Simulation summary

r2SCAN+D3(BJ) gives an ultrathin sheet of gallium monotelluride (GaTe) in R3m (1-layer-thick film) an ionization energy of 5.51 eV. Experiment gives GaTe (C2/m) an ionisation energy of 4.95 eV.
PBE+D3 predicts that an ultrathin sheet of BiSb3SeTe5 in Cm (1-layer-thick film) has an ionization energy of 4.96 eV.
revPBE+D3(BJ) predicts that an ultrathin sheet of portlandite (CaH2O2) (1-layer-thick film) has an ionization energy of 4.82 eV.
rSCAN predicts that a (11-20) slab of BaPbSSe in R3m (9.0-Å-thick slab) has an ionization energy of 4.33 eV.